PET-OMAD-S (machine-learned potential) run on tetragonal Sn3Si (space group I-42d) finished: ΔE_f = 0.1 eV atom⁻¹